formula & symmetry & case & method & result \\
\hline
HfFePd6 & P4/mmm & -2.4% biaxial strain in the (001) plane & DFT-PBEsol & out-of-plane strain normal to (001) 2.800 % \\
tetragonal MgMnSe2 & P-4m2, #115 & at a pressure of 1.5 GPa & PBEsol+DMFT & largest persistent d-electron local moment in the paramagnet 4.793 μ_B; largest instantaneous d-shell magnetic moment 4.814 μ_B \\
Co5Ge3 & Cmmm & - & GAM & net magnetic moment μ 0.18 μB per atom \\
tetragonal BAl4As4Sb & I-4m2, #119 & - & PET-OMat-S (machine-learned potential) & C44 45.34 GPa; polycrystalline Poisson's ratio ν (Hill average) 0.270; Vickers hardness HV from an empirical formula 5.702 GPa; isotropic aggregate VP 5.508 km s⁻¹; isotropic aggregate VS 3.092 km s⁻¹; θD^el 361.8 K \\
rhombohedral Pb3Zn2SeTe4 & R3m, #160 & - & PET-OMat-S (machine-learned potential) & lowest zone-center optical phonon frequency (negative if imaginary) -38.56 1/cm \\
MgCdGe & F-43m & +2.25% uniaxial strain along [111] & DFT-HSE06 & mean atomic volume 22.5 Å³/atom \\
ZrMn2Pd9 & P4/mmm & - & DFT-PBEsol & mean atomic volume 14.8 Å³/atom \\
trigonal NaLiSc2S4 & P3m1, #156 & at a pressure of 16 GPa & DFT-PBEsol & calculated band-gap energy 0.82 eV \\